First-principles data

tetragonal Sr4MnRe3Si4 (space group I-42m) by N12 (remark: not the ground state) → magnetic moment per atom 0.28 μB per atom
tetragonal MnAu4Ag (space group P4/mmm), (1 1 0) slab, t_film = 9.5 Å by DFT-r2SCAN (remark: not the ground state) → magnetic moment per atom 0.76 μB per atom
tetragonal MgMnCu2S4 (space group I-42m) by DFT-HSE06 → magnetic moment per atom 0.38 μB per atom
orthorhombic VNbO4 (space group Cmm2), (0 1 0) slab, t_film = 10.0 Å by optB88-vdW → magnetic moment per atom 0.29 μB per atom
rhombohedral CoPt2Ni4 (space group R3m) by BEEF-vdW → magnetic moment per atom 0.69 μB per atom
orthorhombic Ti6CrMn3Ir2 (space group Amm2) by HSEsol → magnetic moment per atom 0.22 μB per atom
tetragonal HfFe4Ge6 (space group I-42m), (1 0 0) slab, t_film = 9.1 Å by DFT-PBEsol → magnetic moment per atom 0.26 μB per atom
Heusler MnFe2Al (space group Fm-3m), (110) surface, 6.0 Å film by DFT-PBEsol (remark: not the ground state) → magnetic moment per atom 0.97 μB per atom